Simulation summary

- ZrOSe [P4/nmm, no. 129]: r²SCAN+rVV10 compression modulus 65 GPa
- α-tetraphosphorus pentasulfide: r²SCAN+rVV10 compression modulus 12 GPa
- ZnRe3Zr2 [R-3m, no. 166]: r2SCAN compression modulus 222 GPa
- ReMgF6 [R-3, no. 148]: r2SCAN compression modulus 22 GPa
- Zn2V [P6/mmm, no. 191]: r²SCAN+D4 compression modulus 112 GPa
- V4Pd5Cu [P4/m]: PBEsol compression modulus 213 GPa
- Al3Ga4Mn9 [P4/mmm, no. 123]: r2SCAN compression modulus 75 GPa
- CrGe2 [P6_222, no. 180], NM calculation: r2SCAN compression modulus 160 GPa
- HfNbO4 [I41md]: PBEsol compression modulus 227 GPa
- Y3CaH8 [Pm-3m, no. 221]: r2SCAN compression modulus 74 GPa
- MgCu7O8 [P-1, no. 2]: r²SCAN+U+rVV10 compression modulus 138 GPa
- Cu7Pd6 [P6_3/mmc, no. 194]: r2SCAN compression modulus 172 GPa